Computed values

DFT (PBEsol) gives C2Hf5P2Zr [No. 38] a formation energy of -1.11 eV per atom.

AM05 predicts that AuBaScTe3 [No. 63] has a formation energy of -1.13 eV per atom.

PET-OMat-S (machine-learned potential) gives BiGeScTe4 [No. 119] a formation energy of -0.42 eV per atom.

WC predicts that HfO8Sr4Ti [No. 65] (remark: doubtful: it includes the strain energy of another functional's geometry) has a formation energy of -3.44 eV per atom.

r²SCAN+SOC predicts that MgZr2 [No. 12] (remark: doubtful: it includes the strain energy of another functional's geometry) has a formation energy of 0.03 eV per atom.

PBEsol+D3(BJ) gives Rb2CaZn2Se2S2 [Cm] (remark: doubtful: it includes the strain energy of another functional's geometry) a formation energy of -1.26 eV per atom.

hybrid DFT (HSE06) predicts that PdPS [P213] (remark: doubtful: it includes the strain energy of another functional's geometry) has a formation energy of -0.40 eV per atom.

PET-OMAD-S (machine-learned potential) predicts that Sc4InGa2N7 [I4mm] has a formation energy of -1.17 eV per atom.